DFT results

| formula | symmetry | case | functional | remark | result |
|---|---|---|---|---|---|
| ordered In₀.₅Al₀.₅P | #115 | interstitial Mn (Mnᵢ), dopant-favourable growth limit, μ_Mn − μ_Mn(elemental) = -0.58 eV | r²SCAN with HSE06 band edges | a lower state may be missing; not checked against measurements | formation energy E_f of the defect with charge +2 for a Fermi level at the top of the valence band -0.47 eV; formation energy E_f of the defect with charge +1 for a Fermi level at the top of the valence band 0.95 eV; formation energy E_f of the defect with charge 0 for a Fermi level at the top of the valence band 2.91 eV; formation energy E_f of the defect with charge -1 for a Fermi level at the top of the valence band 5.26 eV; midgap formation energy 1.79 eV |
| Rh(CH₂CHCH₂)₃* + O* -> Rh(CH₂CHCH₂)₂(CH₂CHCH)* + OH* on Rh (111) | - | - | r²SCAN+rVV10//rev-vdW-DF2 | this method puts whole depositions too far uphill; the slab's lower magnetic state isn't used | energy of reaction with all species adsorbed separately -1.71 eV |
| pristine (-111) facet of m-HfO₂ | - | one impact of a neutral 50 eV Kr atom, along the surface normal, aiming point 0.1 Å from the uppermost Hf atom, trajectory missing O at the top by 1.69 Å and Hf 0.9 Å below the top by 0.10 Å, 0 K slab, depth d > 0 below the host's highest atom, d < 0 above it | r²SCAN molecular dynamics | one trajectory, not a mean | shortest projectile–atom distance in the 1.2 fs snapshot 4.00 angstrom; shortest projectile–atom distance in the 7.3 fs snapshot 3.42 angstrom; shortest projectile–atom distance in the 13.3 fs snapshot 2.87 angstrom; shortest projectile–atom distance in the 19.4 fs snapshot 2.40 angstrom; shortest projectile–atom distance in the 25.7 fs snapshot 1.93 angstrom; shortest projectile–atom distance in the 33.2 fs snapshot 1.51 angstrom |
| bare La₂O₃(0001) in its hexagonal polymorph | - | ordered monolayer of the amine C10H6F17N (R-NH2 → RNH2*, R = 1H,1H,2H,2H-perfluorodecyl), 1-molecule cell, 2.49 molecules/nm² | rev-vdW-DF2 | this kind of calculation missed its lab check | height of the monolayer's topmost atom above that of the uncoated surface, excluding hydrogen atoms 11.2 angstrom |
| amorphous Ga₂O₃ (a-Ga₂O₃) | - | O atom (bonded to 3 Ga at 1.86 to 1.90 Å) (the lower in coupling of 2 such), pristine, quenched model 8 | r²SCAN with semicore states | such values missed their lab check; a learned potential made the glass | ¹⁷O QCC (C_Q) 5.32 MHz |
| GaN (gallium(III) nitride) | - | Si substitutional on Ga next to a Sc substitutional on Ga (SiGa–ScGa), charge +1, atom: Sc with 4 N at 2.04 to 2.12 Å, part of the defect | HSE06 ΔSCF on r²SCAN geometries | such values missed their lab check, which had only other elements | Sc 2p core-level shift with respect to Sc_Ga in the 0 charge state 0.57 eV |
| Pd(111) with 1.0 F per nm² on its terrace | - | etch step *Pd + *F → PdF(g) (the Pd is an adatom, and takes F from the terrace), 1.05 nm² cell | r²SCAN+rVV10 | not checked against measurements; r2SCAN+rVV10's magnetism here may be an artefact; the open-shell product is less sure | overall reaction energy to the desorbed products 2.93 eV; desorption energy (E_des) of the gas-phase product 3.02 eV |
| gas-phase protolysis of the aluminum complex Al(CH₃CH(CH₃)O)(CH₃)(NH₂) by NH₃ to give Al(CH₃CH(CH₃)O)(NH₂)₂ + CH₄ | - | - | r²SCAN-D4//ωB97X-D3(BJ) | - | 298 K reaction enthalpy -85.3 kJ/mol |
| Cu substituting for Ir at the coincidence interface of IrAl(110) with O-terminated α-quartz SiO2(0001) | - | substituting for Ir 1.7 Å from the interface plane, one solute atom per 1.27 nm², matched at 10:6 surface cells, rotated by 0°, SiO2 strained by 1.4% and -0.6% | DFT (r2SCAN) | not checked against measurements; an idealized interface, with no sites tried inside the SiO2; the partner has distorted; the host has moments that may be an artifact | energy of the segregated solute minus that of the solute on a substitutional site in bulk IrAl -0.66 eV |
| bare W(110) | - | C atom (bonded to 3 H and Al) of intact adsorbed AlMe2(OiPr), coverage 0.88 per nm² | r²SCAN on r²SCAN+rVV10 geometries | at best metastable, as a reacted form is lower | net Bader charge of the carbon atom in the ground state -0.71 e; C Bader charge (core-hole state, incl. hole charge) -1.37 e; Bader electron gain ΔN of the adsorbate in response to core ionization (overestimates the transferred charge) 0.65 |
| monoclinic ZrO2 | P21/c | Y on Zr's site next to Y on Zr's site, in its lowest form at each charge | hybrid DFT (HSE06) | the pair may not be bound; its two charges lie on unlike sites or axes; not checked against measurements | trap level Et − Ev (0/−2) 1.17 eV; pressure coefficient of ε(0/-2) − EV 5 meV/GPa; pressure coefficient of the depth of the (0/-2) charge transition level below the conduction band edge -8 meV/GPa |
| CH3CCH adsorbed on Al/Cu-terminated η2-CuAl(001) (axes b < c < a) | - | - | detailed balance with unit sticking on optB88-vdW//rev-vdW-DF2 | the same calculation in rev-vdW-DF2 missed its lab check on binding energies | lg(k_des/s⁻¹) at T = 200 °C -4.3; lg(k_des/s⁻¹) at T = 300 °C -0.6; lg(k_des/s⁻¹) at T = 400 °C 1.9 |
| β-Si3N4 | P63/m | Ge on Si's site next to Ge on Si's site, net spin 0 μB at charge 0 and 1 μB at charge -1 | DFT (r2SCAN) | one charge is never the lowest (negative U); the pair isn't bound at some charges; this method missed its lab check | trap level Et − Ev (0/−1) 4.81 eV; trap depth Ec − Et (0/−1) 0.17 eV |
| AlN (aluminum nitride) | - | Co substitutional on Al (CoAl), defect charge +1, spin magnetic moment 5 μB | hybrid DFT (HSE06) | - | on-site spring constant k_min of cobalt in the most compliant direction 18.0 eV/Å²; intermediate principal value of the onsite force-constant tensor Φii of the cobalt atom 20.4 eV/Å²; maximum principal value of the onsite force-constant tensor Φii of the cobalt atom 20.4 eV/Å² |
| theta-Al2O3 | C2/m | Mg on Al's site next to a vacancy of Al, charge -1, spin 3/2, on the Al site with 4 O at a mean 1.77 Å and the Al site with 6 O at a mean 1.93 Å, about Cs symmetry, nucleus: O with 2 Al at 1.90 Å, with the most spin | DD-PBE0 on HSE06 geometries | the ground state is unsure | isotropic part of the ¹⁷O hyperfine tensor -17.7 MHz; ¹⁷O dipolar hyperfine coupling T (A∥ = a_iso + 2T) -45.2 MHz; ¹⁷O CQ -15.8 MHz; Voronoi atomic spin population ρ 0.925 electrons |
| amorphous InGaZnO_x (In/Ga/Zn molar ratio 3/2/1) | - | O atom (bonded to 1 In, 1 Ga and 1 Zn; 3.99 Å from the defect) at interstitial H (charge +1; as a hydroxyl; nearest metals Zn at 2.4 Å, In at 2.5 Å, Zn at 2.5 Å, Ga at 2.6 Å and Zn at 2.7 Å) | DFT (r2SCAN) | not checked against measurements; a learned potential made the glass; without the cell's charged background, about 0.2 eV higher per unit of positive charge; with the core hole its sign may differ | initial-state O 1s binding energy relative to the average for oxygen in the defect-free film -0.15 eV; ΔEB(O 1s, initial state) with respect to the same site in the defect-free cell 0.05 eV |
| aqueous-phase oxidation of Si(SiH₃)(OH)₂-SiH₃ (a model cluster for silicon) by HO₂⁻ at the Si-Si bond | - | no further explicit waters, etchant at 1 mol/L, an alternative to the lowest path found, multistep oxidation | r²SCAN-D4/SMD//B3LYP-D4 | this method missed its lab check; with so few waters the barrier may be far off | Δ‡G at 25 °C (greatest increase from the reactants or any preceding local minimum) 32.2 kJ/mol |
| La on Hf's site near the interface of amorphous HfO2 on amorphous InGaZn4O7 | - | 0.8 Å into the amorphous HfO2 from interface 1, at a site bonded to 5 O, Fermi level at the VBM of amorphous InGaZn4O7, against double hcp La and hcp Hf | hybrid DFT (HSE06) | one site in one model; a hybrid's energy for a metal is a doubtful reference; not checked against measurements | E^f (q = +1) 0.84 eV; E^f (q = 0) 3.22 eV; E^f (q = -1) 4.37 eV |
| TiN/o-Hf₀.₅Zr₀.₅O₂/TiN stack in short circuit ((001)-oriented Pca2_1 film, Ti-terminated (111) electrodes) | - | 8 cation layers, ordered alloy, rock-salt TiN pseudomorphic to the film, abrupt, single domain, P = 0 for cubic fluorite, electrode metal of the first plane at the top interface substituted by Ta, P pointing at the top interface | r²SCAN+rVV10 | the same calculation in HSE06 missed its lab check | n-type Schottky barrier with polarisation pointing away from the interface 0.95 eV; n-type SBH (polarization into the interface) 1.33 eV; p-type Schottky barrier with polarisation pointing away from the interface 3.66 eV; EF − EV at the interface that the polarisation points towards 3.29 eV |
| SiH3CH3 adsorbed on Si-terminated Mo3Si(110) precovered with 7.4 Br per nm² | - | 1.35 nm² cell | rev-vdW-DF2 | a rough estimate, and no saddle | molecular penetration barrier of the covering layer, gas-phase reference 0.75 eV |
| Ge (germanium) | - | substitutional Re (ReGe), minimum-energy configuration at every charge state | DFT (r2SCAN) | - | one third of the trace of the isotropic elastic dipole tensor, Tr(P)/3, in the -1 charge state with the Fermi energy at the valence-band edge (positive if the defect expands the lattice) -0.1 eV |
| amorphous Ga-Zn-O with Ga:Zn = 1:2 | - | O atom (bonded to 1 Ga and 3 Zn; 3.88 Å from the defect) at an O vacancy holding two H (charge +2; as one H on metal and a hydroxyl; the missing O was bonded to 2 Ga and 1 Zn; nearest metals Ga at 1.9 Å, Ga at 1.9 Å, Ga at 2.9 Å, Zn at 3.0 Å and Zn at 3.3 Å) | DFT (r2SCAN) | not checked against measurements; a learned potential made the glass; without the cell's charged background, about 0.2 eV higher per unit of positive charge; with the core hole its sign may differ | initial-state O 1s binding energy relative to the average for oxygen in the defect-free film 0.50 eV; ΔEB(O 1s, initial state) with respect to the same site in the defect-free cell 0.31 eV |
| adsorbed SiH₄ on NiSi(111) (mixed Ni/Si termination, PF₃ precoverage 2.6 nm⁻²) | - | simulation cell of 1.16 nm² in the surface plane | rev-vdW-DF2 | - | longest Si-H bond length in the adsorbate 1.51 angstrom |
| clean GaAs(110) | - | reaction H2S(g) → SH* + H* (dissociative adsorption; SH goes to the Ga atom and H to the As atom) at two top atoms that face each other across a trough (bare Ga and bare As), 1.35 nm² cell | r²SCAN+rVV10 | - | d(S–Ga) at the TS (bond formed) 2.36 angstrom; d(H–As) at the TS (bond formed) 1.70 angstrom; TS bond length of the S–H bond that is cleaved 1.86 angstrom; lower bound on the imaginary frequency of the transition state 376 cm^-1 |